Computed values

| formula | space group | functional | result |
|---|---|---|---|
| Nb$_{2}$FeCo$_{9}$ | P4/mmm, tetragonal | r2SCAN meta-GGA | field gradient Vzz (Nb) -0.43 ×10²¹ V/m²; field gradient's asymmetry (Nb) 0.00; quadrupole coupling size (Nb) 3.33 MHz; highest NQR line (Nb) 0.555 MHz; field gradient Vzz (Fe) -0.03 ×10²¹ V/m² |
| K2Li2ThS4 | C2/m | r2SCAN with spin–orbit coupling | r2SCAN gap with the coupling 3.05 eV |
| K$_{3}$Y$_{2}$NpS$_{6}$ | C2/m, monoclinic | r2SCAN+rVV10 | nearest neighbours (Y–S) 2.76 Å; nearest neighbours (Np–S) 2.82 Å; nearest neighbours (K–S) 3.14 Å |
| Y2ZrIr4Ga3 | P-4m2 | r2SCAN meta-GGA | permittivity at 633 nm (ε1) 4.3; permittivity at 633 nm (ε2) 16 |
| Cu$_{2}$InGa$_{3}$ | P$\bar{4}$m2, tetragonal | r2SCAN meta-GGA | energy of formation -0.06 eV per atom |
| GeSi2S6 | C2/c | r2SCAN meta-GGA | hole mass (at 3° from the normal to the bc plane) 0.80 m_e; hole mass (along b) 0.95 m_e; hole mass (at 3° from c) 4.1 m_e |
| Ba2SrO3 | Immm | r2SCAN meta-GGA | electron density of states mass 0.64 m_e; effective density of conduction states at 300 K 1.3e+19 per cm³; distance to the next conduction band 1.16 eV; hole mass 1.1 m_e; hole density of states mass 4.0 m_e; effective density of valence states at 300 K 2e+20 per cm³ |
| Hg$_{2}$Br$_{3}$F | C2/m, monoclinic | r2SCAN+rVV10 | nearest neighbours (Hg–F) 2.12 Å; nearest neighbours (Hg–Br) 2.47 Å |
| Sc$_{2}$Mg$_{2}$Tc | I4/mmm, tetragonal | r2SCAN meta-GGA | wavelength (dip in reflectance) 420 nm; reflectance (dip in reflectance) 48 % |
| Bi$_{4}$InTe$_{7}$ | P$\bar{3}$m1, trigonal | r2SCAN+rVV10 | interband ε2 (0.5 eV) 0.22; interband ε2 (0.75 eV) 3.4; interband ε2 (1 eV) 20; interband ε2 (1.25 eV) 34; interband ε2 (1.5 eV) 32; interband ε2 (2 eV) 37 |
| C$_{4}$H$_{5}$F$_{2}$NO$_{2}$ | P2$_{1}$/c, monoclinic | r2SCAN+rVV10 | energy of formation -0.72 eV per atom |
| Pd$_{8}$AgAs$_{2}$ | Cm, monoclinic | r2SCAN meta-GGA | electrons per atom (filled shells, As 4p) 3.3; band centre from the Fermi level (filled shells, As 4p) -5.00 eV |
| Ti$_{4}$C$_{2}$P | Cmcm, orthorhombic | r2SCAN meta-GGA | reflectance (450 nm) 46 %; reflectance (550 nm) 44 %; reflectance (633 nm) 44 %; reflectance (650 nm) 45 % |
| SrNi$_{2}$SnSb | P4/nmm, tetragonal | r2SCAN meta-GGA | electrons per atom (filled shells, Sb 5s) 1.7; band centre from the Fermi level (filled shells, Sb 5s) -9.96 eV; electrons per atom (filled shells, Sb 5p) 4.0; band centre from the Fermi level (filled shells, Sb 5p) -3.41 eV |
| monoclinic UTe2I2 | C2/m | r2SCAN+rVV10 | hole mass (at 14° from the normal to the bc plane) 5.2 m_e; hole mass (at 14° from c) 7.2 m_e; hole mass (along b) 24 m_e |
| ZnFeF5 | P-1 | r2SCAN+U | field gradient Vzz (Zn) -6.48 ×10²¹ V/m²; field gradient's asymmetry (Zn) 0.65; quadrupole coupling size (Zn) 19.1 MHz; highest NQR line (Zn) 5.35 MHz |